DFT results

DFT-r2SCAN run on ZnSiO3 in Ibam, point defect Sb(Si), 1 in 8 finished: net spin magnetic moment per cell = 1 Bohr magnetons, maximum spin magnetic moment on a single atom = 0.201 Bohr magnetons